Calculated properties

H atom in an interstitial position near the boundary between orthorhombic Hf0.5Zr0.5O2(100) and amorphous Al2O3, 6.4 Å into the orthorhombic Hf0.5Zr0.5O2 from interface 1, bonded to 1 O at charge +1, bonded to 1 Hf + 2 Zr at charge -1
functional: HISS
remark: one site in one model; the same calculation in HSE06 missed its lab check
CTL (+1/-1) relative to the o-Hf0.5Zr0.5O2 VBM: 4.54 eV

interstitial O near the interface of orthorhombic Hf0.5Zr0.5O2(100) on amorphous SiO2, 0.1 Å into the orthorhombic Hf0.5Zr0.5O2 from interface 1, bonded to 2 Hf + 1 Zr at charge +1, bonded to 1 Hf + 1 Si + 1 Zr at charge -2
functional: TASK
remark: one site in one model; a metastable level in HSE06; the defect moves or rebonds away from this site; the same calculation in HSE06 missed its lab check
CTL (0/-1) relative to the o-Hf0.5Zr0.5O2 VBM: 1.71 eV
CTL (-1/-2) relative to the o-Hf0.5Zr0.5O2 VBM: 0.57 eV